First-principles data

With rev-vdW-DF2, we obtain for the band of the skeletal bend at W bonded to five F and two O (mixed with the Hf-F stretch of F bonded to Hf and W; the highest in wavenumber of 3 such; one mode per cell) at the reacting site after the step O-H* + WF6 → O-WF5* + HF on hydroxylated monoclinic HfO2(-111), with 2.3 terminal OH and 2.3 bridging OH per nm² (1.3 nm² cell) (remark: such values missed their lab check in r2SCAN+rVV10; the product may have lower forms) a harmonic wavenumber of 478 cm-1.
With PBEsol, we obtain for the band of the O-H stretch of hydrogen-bonded OH bonded to In and Zn (one mode per cell) on amorphous InGaZnO4 slab bearing 6.9 OH per square nanometer of surface (1.2 nm² cell) (remark: such values missed their lab check in r2SCAN+rVV10; one small patch, and a learned potential made the glass) a harmonic wavenumber of 3444 cm-1.
Calculations on the band of the rock of CH3 bonded to N (the 2nd highest in wavenumber of 3 such; 2 modes per cell) at the reacting site before the step O-Hf(C5H5)(NMe2)2* → O-HfH(C5H5)(NMe2)* + MeN=CH2 (earlier: HfCp(NMe2)3 binds at O-H and loses NMe2 as HNMe2) on OH-terminated α-cristobalite SiO2(101) with 4.9 single Si-OH groups per nm² (1.6 nm² cell) with PBEsol (remark: such values missed their lab check in r2SCAN+rVV10) yield a harmonic wavenumber (intensity-weighted mean) of 1086 cm-1.
With r2SCAN, we obtain for the phosphorus-carbon pair (PSi–CSi) in β-Si3N4 (space group P6_3/m) (charge -3, C1 symmetry, local vibrational mode: the 2nd highest of 5 found about its light atoms, in a phonon gap) (remark: its lab check passed, but had no case like this; the defect has a further local mode, which wasn't calculated; further local modes may be missing) a harmonic wavenumber of 817 cm-1, a harmonic wavenumber (¹³C in place of ¹²C at the defect's C) of 813 cm-1 and a harmonic wavenumber (¹⁵N in place of ¹⁴N at an N 1.71 Å from the defect's P) of 815 cm-1.